Y2CuSn (space group P4/mmm) by HSE => bulk modulus 66 GPa